First-principles data

monoclinic HfO2 [P21/c], Ni on Hf's site, net spin 1 μB at charge -1 and 2 μB at charge -2 / DD-r2SCAN (remark: the spin is unsure; the host also self-traps holes; such values missed their lab check) / emission width at 0 K (hole capture at charge -2) 0.48 eV